Simulation summary

Within r²SCAN + spin-orbit coupling, ScRu3C (Pm-3m, No. 221) (r2SCAN-relaxed structure) is found to have a Sharvin conductance per unit area through the (001) plane of 0.611 ×10¹⁵ S/m², a Sharvin conductance per unit area through the (110) plane of 0.553 ×10¹⁵ S/m² and a Sharvin conductance per unit area through the (111) plane of 0.557 ×10¹⁵ S/m².
Within HSE06, NbNiAs (Pnma, No. 62) (relaxed using the r2SCAN functional, b the shortest axis and c the longest) is found to have a Sharvin conductance per unit area through the (111) plane of 0.140 ×10¹⁵ S/m².
Within PBEsol, MoAl5 (P6_322, No. 182) (r2SCAN-relaxed structure) is found to have a Sharvin conductance per unit area through the (0001) plane of 0.275 ×10¹⁵ S/m², a Sharvin conductance per unit area through the (10-10) plane of 0.309 ×10¹⁵ S/m², a Sharvin conductance per unit area through the (11-20) plane of 0.314 ×10¹⁵ S/m² and a Sharvin conductance per unit area through the (10-11) plane of 0.296 ×10¹⁵ S/m².
Within PBEsol, Cu3Al (Pmmn) (r2SCAN structure, axes a < c < b) is found to have a Sharvin conductance per unit area through the (001) plane of 0.946 ×10¹⁵ S/m², a Sharvin conductance per unit area through the (100) plane of 1.06 ×10¹⁵ S/m², a Sharvin conductance per unit area through the (010) plane of 0.956 ×10¹⁵ S/m², a Sharvin conductance per unit area through the (110) plane of 1.01 ×10¹⁵ S/m², a Sharvin conductance per unit area through the (101) plane of 1.02 ×10¹⁵ S/m² and a Sharvin conductance per unit area through the (011) plane of 0.975 ×10¹⁵ S/m².
Within HSE06, purple plague (AuAl2) (Fm-3m) (remark: not checked against measurements) is found to have a Sharvin conductance per unit area through the (001) plane of 0.738 ×10¹⁵ S/m², a Sharvin conductance per unit area through the (110) plane of 0.718 ×10¹⁵ S/m², a Sharvin conductance per unit area through the (111) plane of 0.761 ×10¹⁵ S/m² and a ballistic conductance per area, mean over all planes of 0.740 ×10¹⁵ S/m².
Au2InGa2 (P6_3/mmc, No. 194) was studied in PBEsol (remark: not checked against measurements), where its Sharvin conductance per unit area through the (0001) plane equals 0.505 ×10¹⁵ S/m², its Sharvin conductance per unit area through the (10-10) plane equals 0.687 ×10¹⁵ S/m², its Sharvin conductance per unit area through the (11-20) plane equals 0.698 ×10¹⁵ S/m², its Sharvin conductance per unit area through the (10-11) plane equals 0.678 ×10¹⁵ S/m² and its ballistic conductance per area, mean over all planes equals 0.628 ×10¹⁵ S/m².
Within r²SCAN + spin-orbit coupling, La2Ru3Ge5 (Ibam) (r2SCAN structure, axes c < a < b) is found to have a Sharvin conductance per unit area through the (111) plane of 0.106 ×10¹⁵ S/m².
NbPSe (Immm) (r2SCAN structure, axes a < b < c) was studied in r²SCAN + spin-orbit coupling, where its Sharvin conductance per unit area through the (001) plane equals 0.215 ×10¹⁵ S/m², its Sharvin conductance per unit area through the (100) plane equals 0.323 ×10¹⁵ S/m², its Sharvin conductance per unit area through the (010) plane equals 0.332 ×10¹⁵ S/m², its Sharvin conductance per unit area through the (110) plane equals 0.350 ×10¹⁵ S/m², its Sharvin conductance per unit area through the (101) plane equals 0.317 ×10¹⁵ S/m² and its Sharvin conductance per unit area through the (011) plane equals 0.326 ×10¹⁵ S/m².
ZrBi2 (Pnnm, No. 58) (relaxed using the r2SCAN functional, c the shortest axis and b the longest) was studied in LAK (remark: without dispersion, so weakly bound layers or chains may lie too far apart), where its Sharvin conductance per unit area through the (001) plane equals 0.0933 ×10¹⁵ S/m², its Sharvin conductance per unit area through the (100) plane equals 0.0676 ×10¹⁵ S/m², its Sharvin conductance per unit area through the (010) plane equals 0.109 ×10¹⁵ S/m², its Sharvin conductance per unit area through the (110) plane equals 0.0813 ×10¹⁵ S/m², its Sharvin conductance per unit area through the (101) plane equals 0.0911 ×10¹⁵ S/m² and its Sharvin conductance per unit area through the (011) plane equals 0.0951 ×10¹⁵ S/m².
Ti2Ag (I4/mmm, No. 139) (r2SCAN-relaxed structure) was studied in LAK, where its Sharvin conductance per unit area through the (001) plane equals 0.581 ×10¹⁵ S/m², its Sharvin conductance per unit area through the (100) plane equals 0.419 ×10¹⁵ S/m², its Sharvin conductance per unit area through the (110) plane equals 0.441 ×10¹⁵ S/m², its Sharvin conductance per unit area through the (101) plane equals 0.433 ×10¹⁵ S/m² and its Sharvin conductance per unit area through the (111) plane equals 0.456 ×10¹⁵ S/m².
Within r2SCAN, Ta3Be2 (P4/mbm, No. 127) (remark: not checked against measurements) is found to have a Sharvin conductance per unit area through the (001) plane of 0.947 ×10¹⁵ S/m², a Sharvin conductance per unit area through the (100) plane of 0.701 ×10¹⁵ S/m², a Sharvin conductance per unit area through the (110) plane of 0.664 ×10¹⁵ S/m², a Sharvin conductance per unit area through the (101) plane of 0.915 ×10¹⁵ S/m², a Sharvin conductance per unit area through the (111) plane of 0.881 ×10¹⁵ S/m² and a ballistic conductance per area, mean over all planes of 0.789 ×10¹⁵ S/m².
Within PBEsol, L12 Ni3Ge (Pm-3m) (r2SCAN structure) is found to have a Sharvin conductance per unit area through the (001) plane of 0.244 ×10¹⁵ S/m², a Sharvin conductance per unit area through the (110) plane of 0.273 ×10¹⁵ S/m² and a Sharvin conductance per unit area through the (111) plane of 0.276 ×10¹⁵ S/m².
face-centered cubic K (r2SCAN-relaxed structure) was studied in LAK, where its Sharvin conductance per unit area through the (001) plane equals 0.327 ×10¹⁵ S/m², its Sharvin conductance per unit area through the (110) plane equals 0.326 ×10¹⁵ S/m² and its Sharvin conductance per unit area through the (111) plane equals 0.326 ×10¹⁵ S/m².
CdI2-type RhTe2 (r2SCAN-relaxed structure) was studied in LAK (remark: without dispersion, so weakly bound layers or chains may lie too far apart), where its Sharvin conductance per unit area through the (0001) plane equals 0.423 ×10¹⁵ S/m², its Sharvin conductance per unit area through the (10-10) plane equals 0.594 ×10¹⁵ S/m², its Sharvin conductance per unit area through the (11-20) plane equals 0.592 ×10¹⁵ S/m² and its Sharvin conductance per unit area through the (10-11) plane equals 0.548 ×10¹⁵ S/m².
Ni5Al3 (Cmmm, No. 65) (a < b setting) was studied in RPBE (remark: not checked against measurements), where its Sharvin conductance per unit area through the (001) plane equals 0.637 ×10¹⁵ S/m², its Sharvin conductance per unit area through the (100) plane equals 0.623 ×10¹⁵ S/m², its Sharvin conductance per unit area through the (010) plane equals 0.458 ×10¹⁵ S/m², its Sharvin conductance per unit area through the (110) plane equals 0.562 ×10¹⁵ S/m², its Sharvin conductance per unit area through the (101) plane equals 0.622 ×10¹⁵ S/m² and its Sharvin conductance per unit area through the (011) plane equals 0.611 ×10¹⁵ S/m².
Within LAK, Zr2Ni2Sn (P4/mbm) (r2SCAN structure) is found to have a Sharvin conductance per unit area through the (001) plane of 0.714 ×10¹⁵ S/m², a Sharvin conductance per unit area through the (100) plane of 0.260 ×10¹⁵ S/m², a Sharvin conductance per unit area through the (110) plane of 0.247 ×10¹⁵ S/m², a Sharvin conductance per unit area through the (101) plane of 0.654 ×10¹⁵ S/m² and a Sharvin conductance per unit area through the (111) plane of 0.607 ×10¹⁵ S/m².
Within r²SCAN + spin-orbit coupling, fcc Au (remark: not checked against measurements) is found to have a Sharvin conductance per unit area through the (001) plane of 0.863 ×10¹⁵ S/m², a Sharvin conductance per unit area through the (110) plane of 0.899 ×10¹⁵ S/m², a Sharvin conductance per unit area through the (111) plane of 0.840 ×10¹⁵ S/m² and a ballistic conductance per area, mean over all planes of 0.877 ×10¹⁵ S/m².
Within PBEsol, Hf2Si (I4/mcm, No. 140) (remark: not checked against measurements) is found to have a Sharvin conductance per unit area through the (001) plane of 0.551 ×10¹⁵ S/m², a Sharvin conductance per unit area through the (100) plane of 0.299 ×10¹⁵ S/m², a Sharvin conductance per unit area through the (110) plane of 0.293 ×10¹⁵ S/m², a Sharvin conductance per unit area through the (101) plane of 0.482 ×10¹⁵ S/m², a Sharvin conductance per unit area through the (111) plane of 0.440 ×10¹⁵ S/m² and a ballistic conductance per area, mean over all planes of 0.401 ×10¹⁵ S/m².
Ta3S2 (Aem2, No. 39) (relaxed using the r2SCAN functional, c the shortest axis and b the longest) was studied in HSE06 (remark: its Fermi surface is small, so slight doping could change this greatly; it may really have a gap in this method), where its Sharvin conductance per unit area through the (001) plane equals 0.0168 ×10¹⁵ S/m², its Sharvin conductance per unit area through the (100) plane equals 0.0146 ×10¹⁵ S/m², its Sharvin conductance per unit area through the (010) plane equals 0.00556 ×10¹⁵ S/m², its Sharvin conductance per unit area through the (110) plane equals 0.0135 ×10¹⁵ S/m², its Sharvin conductance per unit area through the (101) plane equals 0.0163 ×10¹⁵ S/m² and its Sharvin conductance per unit area through the (011) plane equals 0.0161 ×10¹⁵ S/m².
LaRhZn (Pnma, No. 62) (relaxed using the r2SCAN functional, b the shortest axis and c the longest) was studied in LAK, where its Sharvin conductance per unit area through the (001) plane equals 0.236 ×10¹⁵ S/m², its Sharvin conductance per unit area through the (100) plane equals 0.282 ×10¹⁵ S/m², its Sharvin conductance per unit area through the (010) plane equals 0.397 ×10¹⁵ S/m², its Sharvin conductance per unit area through the (110) plane equals 0.379 ×10¹⁵ S/m², its Sharvin conductance per unit area through the (101) plane equals 0.280 ×10¹⁵ S/m² and its Sharvin conductance per unit area through the (011) plane equals 0.392 ×10¹⁵ S/m².
Pt2Al3 (P-3m1, No. 164) was studied in HSE06 (remark: not checked against measurements), where its Sharvin conductance per unit area through the (0001) plane equals 0.323 ×10¹⁵ S/m², its Sharvin conductance per unit area through the (10-10) plane equals 0.485 ×10¹⁵ S/m², its Sharvin conductance per unit area through the (11-20) plane equals 0.487 ×10¹⁵ S/m², its Sharvin conductance per unit area through the (10-11) plane equals 0.443 ×10¹⁵ S/m² and its ballistic conductance per area, mean over all planes equals 0.438 ×10¹⁵ S/m².
half-Heusler MgPtSb was studied in RPBE (remark: not checked against measurements), where its Sharvin conductance per unit area through the (001) plane equals 0.609 ×10¹⁵ S/m², its Sharvin conductance per unit area through the (110) plane equals 0.597 ×10¹⁵ S/m², its Sharvin conductance per unit area through the (111) plane equals 0.623 ×10¹⁵ S/m² and its ballistic conductance per area, mean over all planes equals 0.610 ×10¹⁵ S/m².
ZrHg3 (Pm-3m, No. 221) (r2SCAN-relaxed structure) was studied in HSE06 (remark: the lattice has imaginary phonons at 295 K in one or more functionals), where its Sharvin conductance per unit area through the (001) plane equals 0.602 ×10¹⁵ S/m², its Sharvin conductance per unit area through the (110) plane equals 0.637 ×10¹⁵ S/m² and its Sharvin conductance per unit area through the (111) plane equals 0.642 ×10¹⁵ S/m².
LaB6 (Pm-3m, No. 221) (r2SCAN-relaxed structure) was studied in LAK, where its Sharvin conductance per unit area through the (001) plane equals 0.480 ×10¹⁵ S/m², its Sharvin conductance per unit area through the (110) plane equals 0.448 ×10¹⁵ S/m² and its Sharvin conductance per unit area through the (111) plane equals 0.456 ×10¹⁵ S/m².